Calculated properties

## tetragonal AlN [P4₂/mnm]
r2SCAN results
theoretical density: 3.14 g/cm^3
E_compound − E_competing phases: 33 meV per atom
cohesive energy of the solid: 5.79 eV/atom
lab value: AlN (P63mc): density = 3.23 g/cm³ (298 K); AlN (wurtzite, P63mc): cohesive energy = 5.835 eV per atom

## cubic GaFe₂₂B₆ [F-43m]
r2SCAN results
enthalpy of formation: -0.1 eV/atom

## orthorhombic P₄S₃ [Pnma]
r2SCAN+rVV10 results
volume per atom: 24 A^3/atom

## Ti6S7 [Imm2]
r2SCAN+rVV10 results
magnetic moment per atom: 0.0 μB per atom